Simulation summary

[DFT (LDA)] TaMoN (P4/nmm), Mn substituting for Mo, 1 in 8 (remark: doubtful: it includes the strain energy of another functional's geometry): energy of substitution = 0.23 eV
[DFT (r2SCAN)] Zr2NiZn3 (P63/mmc, no. 194), W_Zr defect, substituted fraction x = 1/12: energy of substitution = 1.55 eV
[PET-OMat-S (machine-learned potential)] Ti2Si3 (P63/mmc, no. 194), Mn_Ti defect, substituted fraction x = 1/16: energy of substitution = 0.98 eV
[DFT (r2SCAN)] Y2Ni4ZnGe3 (C222, no. 21), Al_Ni defect (site 2 of 3), substituted fraction x = 1/12: energy of substitution = 0.04 eV
[r2SCAN+rVV10] ordered Ga0.375Al0.625As0.5Sb0.5 (R3m, no. 160), Bi_Sb defect (site 4 of 4), substituted fraction x = 1/12 (remark: doubtful: it includes the strain energy of another functional's geometry): energy of substitution = 0.67 eV
[DFT (r2SCAN)] Hf3Se (Cmcm, no. 63), Sn_Hf defect (15-fold site), substituted fraction x = 1/18 (remark: doubtful): energy of substitution = 0.97 eV
[DFT (r2SCAN)] NbS (P-3m1, no. 164), C_S defect, substituted fraction x = 1/18: energy of substitution = 1.57 eV
[optB88-vdW] Nb5Si3 (Fmmm, no. 69), Ta_Nb defect (11-fold site), substituted fraction x = 1/20 (remark: doubtful: it includes the strain energy of another functional's geometry): energy of substitution = 0.11 eV
[vdW-DF-C09] orthorhombic perovskite ScAlO3, Sn_Sc defect, substituted fraction x = 1/8 (remark: doubtful: it includes the strain energy of another functional's geometry): energy of substitution = 7.11 eV
[MS2] Pd5HgP (P4/mmm, no. 123), Zn_Hg defect, substituted fraction x = 1/4 (remark: doubtful: it includes the strain energy of another functional's geometry): energy of substitution = -0.56 eV
[DFT (LDA)] Rh2Cu5 (P-1, no. 2), Au_Cu defect (next to 8 Cu and 4 Rh), substituted fraction x = 1/20 (remark: doubtful: it includes the strain energy of another functional's geometry): energy of substitution = 0.22 eV
[DFT (r2SCAN)] Ba2SrPd4Bi3 (C222, no. 21), Pb_Bi defect (5-fold site), substituted fraction x = 1/9: energy of substitution = 0.30 eV
[DFT (r2SCAN)] KSrRhH6 (F-43m, no. 216), Ru_Rh defect, substituted fraction x = 1/8 (remark: doubtful: the run may have ended in a false, metastable or unconverged electronic or spin state): energy of substitution = 2.22 eV
[DFT (PBEsol)] CdZnS2 (Cm), Bi substituting for Cd (site 1 of 2), 1 in 8: energy of substitution = 2.31 eV
[PET-OMat-S (machine-learned potential)] YPt3Ga3 (R-3, no. 148), Gd_Y defect, substituted fraction x = 1/4: energy of substitution = 0.27 eV
[MACE-MPA-0 (machine-learned potential)] La5GaTe8 (I-4), Y substituting for La (site 2 of 2), 1 in 10: energy of substitution = 0.72 eV